oxygen vacancy (V_O) in low-density amorphous InGaZnO$_{4}$ (ρ = 5.24 g/cm³) (site-averaged) was studied in HSE06 (relaxed in HSE06) (remark: a learned potential made the glass; not checked against measurements), where its lowest vacancy hopping barrier for a single hop in the +2 charge state equals 0.71 eV.

H interstitial in amorphous In-Ga-O (In:Ga = 1:2) (site-averaged) was studied in DD-PBE0 (remark: a learned potential made the glass; not checked against measurements; in r2SCAN it would probably ionise first at some sites), where its smallest activation energy for an elementary H jump between metal cations, charge state -1 equals 0.92 eV.

Within HSE06 (relaxed in HSE06), interstitial H in amorphous In-Ga-Zn oxide (In:Ga:Zn = 1:1:2) (mean over sites) (remark: a learned potential made the glass; not checked against measurements; only 11 of 32 sites gave a value; in r2SCAN it would probably ionise first at some sites; a larger cell would probably lower r2SCAN's barrier at most sites) is found to have a minimum barrier for a single hop converting M–H to hydroxyl, q = -1 of 1.27 eV.

H interstitial in amorphous In-Ga-O (In:Ga = 3:1) (mean over 16 sites with 3 In around the hydroxyl's O) was studied in HSE (remark: a learned potential made the glass; not checked against measurements), where its minimum single-hop proton migration barrier to another O, q = +1 equals 0.59 eV.

an O vacancy holding one H in amorphous In-Ga-Zn oxide (In:Ga:Zn = 2:1:1) (mean over sites) was studied in HISS (remark: a learned potential made the glass; not checked against measurements), where its minimum barrier for a single hop converting M–H to hydroxyl, q = +1 equals 1.49 eV and its smallest activation energy for an elementary H jump between metal cations, charge state +1 equals 1.85 eV.

an O vacancy holding one H in amorphous In2O3 (mean over 7 sites with 4 In around the site) was studied in HSE (remark: a learned potential made the glass; not checked against measurements; in r2SCAN it would probably ionise first at most sites), where its smallest activation energy for an elementary H jump between metal cations, charge state +1 equals 1.98 eV.

interstitial H in a non-crystalline In-Ga-Zn mixed oxide (In:Ga:Zn = 2:2:1 by moles of metal) (mean of 3 sites, metal coordination of the hydroxyl O: 1 Ga + 1 Zn) was studied in HSE (remark: a learned potential made the glass; not checked against measurements), where its minimum single-hop proton migration barrier to another O, q = +1 equals 0.76 eV.

Within HSE, interstitial H in amorphous In-Ga-Zn oxide (In:Ga:Zn = 4:1:1) (mean over 9 sites with 3 In around the hydroxyl's O) (remark: a learned potential made the glass; not checked against measurements) is found to have a minimum single-hop proton migration barrier to another O, q = +1 of 0.49 eV.